1. Cu [Fm-3m], H-H pair (interstitial H), 108-site supercell, 5.07 Å apart, sharing no host neighbours, each H beside 6 Cu: PBEsol on rescaled r²SCAN geometries (remark: not checked against measurements) binding energy (positive if they attract) -0.014 eV
2. clean C54-TiSi<sub>2</sub>(001) surface, (cyclopentadienyl)tris(dimethylamido)hafnium adsorbed, A = 1.57 nm² per cell: r²SCAN+rVV10 (remark: the adsorbed molecule has a nearly broken bond; the slab has a lower form) shortest distance from the molecule's Hf to the surface's Si 2.68 Å, shortest distance from the molecule's N to the surface's Ti 2.13 Å, shortest distance from the molecule's C to the surface's Ti 2.49 Å, elongation of the molecule's most stretched Hf-C bond on adsorption 63 %, net Bader charge of the adsorbed molecule -0.53 e
3. clean TiN(100), reaction ethanedithiol → C2H5S2* + H* (by S-H scission, on the surface's metal atoms; ethanedithiol = 1,2-ethanedithiol), lateral cell area 1.16 nm², under 10 Pa of gas: transition-state theory on r²SCAN+rVV10 (remark: this method missed its lab check on sticking probabilities; a structure isn't fully relaxed; with estimated vibrations) log10 of the reverse rate constant in s⁻¹ (250 °C) 3.5, log10 of the reaction probability per collision (250 °C) 0.0
4. NiAl [No. 221], Ti-Ti pair (Ti on Al's site), CsCl-type structure, 108-site supercell, pair separation 4.04 Å, lattice-site separation 4.05 Å, 2 shared host neighbors: RPBE on rescaled r²SCAN geometries (remark: not checked against measurements; may not be converged with the k-mesh) binding energy (positive if they attract) 0.037 eV
5. monoclinic HfO<sub>2</sub> [No. 14], (N<sub>i</sub> + H<sub>i</sub>) complex, μ<sub>tot</sub>(q = +2) = 0 μB, μ<sub>tot</sub>(q = +1) = 1 μB, q = +2 in a metastable atomic configuration: r²SCAN (remark: one charge is never the lowest (negative U)) mass-weighted displacement ΔQ between the charge states (+2/+1) 5.25 amu^½ Å, largest displacement of an atom between the charge states (+2/+1) 0.64 Å
6. gaseous PtO(OH), name: hydroxooxoplatinum: B2GP-PLYP-D3(BJ)//ωB97X-D3(BJ) (remark: not checked against measurements) anion vertical detachment energy 3.43 eV
7. α-cristobalite SiO2(101) with 4.9 single silanols per nm², surface O atom (bonded to H and Si, and to Hf of the adsorbate; level with the adsorbate-free surface's top heavy atom) beside reacted Hf(OiPr)4 (turned into C12H29HfO4 (with H from the slab, on O)), coverage 0.61 per nm²: r²SCAN ΔSCF on r²SCAN+rVV10 geometries (remark: its lab check passed, but had no case like this; other products may be lower) core-level O 1s binding energy (from the vacuum level of the adsorbate-free surface, calibrated to one measured line) 538.81 eV, core-level O 1s binding-energy shift (relative to the substrate's own line) 0.84 eV, initial-state part of the O 1s shift (relative to the substrate's own line) 0.73 eV, final-state (screening) part of the O 1s shift (relative to the substrate's own line) 0.11 eV
8. HCOOH* + F* → HCOO* + HF* on Ir(211): harmonic transition-state theory on optB88-vdW//rev-vdW-DF2 (remark: the same calculation in rev-vdW-DF2 missed its lab check on barriers; a lower minimum lies just before the saddle; the saddle is mainly another motion than the bond's breaking) log10 of the forward rate constant in s⁻¹ (200 °C, per site at unit coverages) 12.0, log10 of the forward rate constant in s⁻¹ (300 °C, per site at unit coverages) 12.1, log10 of the forward rate constant in s⁻¹ (400 °C, per site at unit coverages) 12.1
9. Ru [No. 194], close-packed steps (A and B in turn) on the (0001) surface, vicinal (0 1 -1 12), 14.0 Å terraces, step height 1 ML, no reconstruction, avg. of 2 alternating steps: r²SCAN+rVV10 on rescaled PBEsol geometries (remark: such dipoles came out smaller than the few measured ones) step dipole moment per period (positive if it lowers the work function) 0.202 D
10. Ti<sub>2</sub>N [No. 136], Cu<sub>N</sub>: optB86b-vdW on r²SCAN geometries (remark: not checked against measurements) solution energy (against bulk Cu and N2) 7.28 eV
11. beta-Si<sub>3</sub>N<sub>4</sub> [No. 176], Cr<sub>Si</sub>, charge 0, spin 1, about Cs symmetry, nucleus: Si with 4 N at 1.73 to 1.74 Å, 2.98 Å from the atom with the most spin: DD-PBE0 on HSE06 geometries (remark: the isotropic part lacks core polarization) isotropic ²⁹Si hyperfine coupling a -10.3 MHz, axial ²⁹Si hyperfine coupling b (A∥ = a + 2b) -1.00 MHz
12. intermediate that forms as H<sub>3</sub>PO<sub>4</sub> cleaves the Mo–O bond of an aqueous MoO<sub>2</sub>(OH)-OMoO<sub>2</sub>OH cluster representing MoO<sub>3</sub>, 3 further explicit waters, etchant at 1 mol/L, a path on which the metal first binds the new group; at this point: with the bond whole and a new group other than water on the metal: ωB97M-V/SMD//B3LYP-D4 Mo-O Wiberg bond order (bond to the leaving group) 0.91, intrinsic atomic orbital charge on the central Mo 1.97 e, intrinsic atomic orbital charge on the leaving O -0.80 e
13. amorphous In-Zn oxide (In:Zn = 1:3), O atom (bonded to 1 In and 3 Zn at 1.94 to 2.19 Å), defect-free, quenched sample 3: HSE06 on r²SCAN geometries (remark: such values missed their lab check; a learned potential made the glass; the sign means little, as η is near 1) quadrupole coupling C_Q of ¹⁷O 1.08 MHz
14. BHI2 adsorbed on Mo(110): detailed balance with unit sticking on r²SCAN+rVV10//rev-vdW-DF2 (remark: the same calculation in rev-vdW-DF2 missed its lab check on binding energies; some starts fell apart, so it may be short-lived) log10 of the desorption rate constant in s⁻¹ (200 °C) 0.9, log10 of the desorption rate constant in s⁻¹ (300 °C) 3.6, log10 of the desorption rate constant in s⁻¹ (400 °C) 5.4
15. acid hydrolysis of the Si–N bond in the silicon nitride cluster model Si(NH<sub>2</sub>)F<sub>2</sub>-NHSiH<sub>3</sub> by H<sub>3</sub>O⁺ in aqueous solution, 3 added explicit waters, c(etchant) = 1 mol/L, along the associative path: DLPNO-CCSD(T)/CBS//B3LYP-D4 plus ωB97M-V/SMD solvation (remark: this method missed its lab check; probably overstates the barrier, as another protonated group would leave first; ωB97M-V's Si-N barriers are far below those from measured etch rates) Gibbs energy barrier at 25 °C (largest rise from the reactants or any minimum reached first) 44.1 kJ/mol, log10 of the Eyring rate per bond in s⁻¹ (25 °C, 1 mol/L of etchant) 5.1
16. a-Al<sub>2</sub>O<sub>3</sub> (7.2 OH/nm²), surface Al atom (bonded to 4 O, and to O of the adsorbate; 1.5 Å below the adsorbate-free surface's top heavy atom) beside reacted HCHO (turned into CH3O2 (with OH from the slab, on Al)), coverage = 0.90/nm2: r²SCAN+rVV10 (remark: one small patch, and a learned potential made the glass; the surface is metastable, as it has a lower form; other products may be lower) shortest bond length Al-O 1.78 Å, longest bond length Al-O 2.15 Å, bond length Al-O (to the adsorbate) 1.74 Å
17. tetragonal BaTiO<sub>3</sub> [No. 99], Co<sub>Ti</sub>: HSE (remark: the perfect host is probably unstable at 0 K; this method missed its lab check) highest stable charge 3 e
18. reactant complex of the gas-phase reaction CoCp(CO) + SiH3NHSiH3 → CoH(N(SiH3)2)Cp(CO), triplet; second reactant: a molecular model of an imide bridge; surface modeled: silicon nitride: ωB97X-D3(BJ) net spin population on the first reactant's atoms 1.90
19. bixbyite In<sub>2</sub>O<sub>3</sub> [No. 206], Fe<sub>In</sub>, energetically preferred configuration in each charge state: HSE (remark: its two charges lie on unlike sites or axes; not checked against measurements) transition level above valence band (+2/+1) 0.37 eV, pressure coefficient of the transition level's height above the valence band (+2/+1) 6 meV/GPa, pressure coefficient of the transition level's depth below the conduction band (+2/+1) 31 meV/GPa
20. monoclinic Ga2O3, Tc on Ga's site, on the Ga site with 6 O neighbours at a mean 2.00 Å, net spin 3 μB at charge +1 and 2 μB at charge 0: DD-r²SCAN + one-dimensional multiphonon theory with HSE06 coupling (remark: other routes probably dominate; such values missed their lab check badly, and real capture can be far faster) direct multiphonon capture cross-section at 300 K (electron capture at charge +1) 7.6e-16 cm²
21. amorphous Ga-Zn oxide (Ga:Zn = 1:1), O atom (neighbours Ga at 1.89 Å (which has 4 O), Ga at 1.94 Å (4 O), Zn at 2.05 Å (5 O), Ga at 2.26 Å (5 O); 3.7 Å from the defect) at an O vacancy holding one H (charge +1; as H on metal; the missing O was bonded to 2 Ga and 2 Zn; nearest metals Zn at 1.6 Å, Zn at 1.9 Å, Ga at 3.1 Å, Zn at 3.1 Å and Ga at 3.2 Å): LAK on r²SCAN geometries (remark: such values missed their lab check; a learned potential made the glass; includes a lasting rearrangement of the glass) quadrupole coupling C_Q of ¹⁷O -3.70 MHz, field-gradient asymmetry η 0.32
22. ScF3(100) at its fivefold site, reaction ScBr2* + F* + SiBr4(g) → ScBr3* + SiFBr3(g) at a top Sc atom (originally bonded to 5 F), 1.62 nm² cell: HSE06-D3(BJ)//r²SCAN+rVV10 (remark: not checked against measurements; a state may be metastable) reaction energy of the ligand's uptake 0.17 eV
23. 2H-WS2 [P63/mmc], C on S's site next to interstitial H, 2H polytype, at the measured lattice, charge -1, C3v symmetry: GGA-PBEsol bond length H-C (at the defect) 1.102 Å
24. breakup of surface-bound CH<sub>3</sub>CHNCH<sub>3</sub> into an adsorbed CH<sub>3</sub>CNCH<sub>3</sub> fragment and one hydrogen adatom on the scandium/silicon-terminated (010) face of ScSi (c the shortest axis, b the longest): harmonic transition-state theory on RPBE//rev-vdW-DF2 (remark: the program warned about an electronic state) log10 of the forward rate constant in s⁻¹ (200 °C) 6.6, log10 of the forward rate constant in s⁻¹ (300 °C) 7.8, log10 of the forward rate constant in s⁻¹ (400 °C) 8.6, log10 of the backward rate constant in s⁻¹ (300 °C, per site at unit coverages) 6.1, log10 of the reaction probability per collision from the gas (300 °C) -3.7